Simulation summary

HSE06 gives In2AlGaTeSe3 (#8) an excess enthalpy over a mechanical mixture of Cm In2AlGaSe4 and Cm In2AlGaTe4 of 8.737 meV per atom.